## Pt2HfSe6 (C2/m), freestanding sheet, 1L nanosheet
DFT-LDA results
remark: doubtful: it includes the strain energy of another functional's geometry
E_form: -0.59 eV per atom

## AlInSSe (Pm)
PBE+rVV10L results
remark: doubtful
electron band mass: 0.19 mₑ

## AlScInYN4 (P2/m)
DFT (PBE) results
εs: 44.0

## MgO (001) (Fm-3m), 8.4 Å thin film
PW91 results
electron affinity χ: 1.75 eV
experiment: MgO (Fm-3m): electron affinity 0.85 eV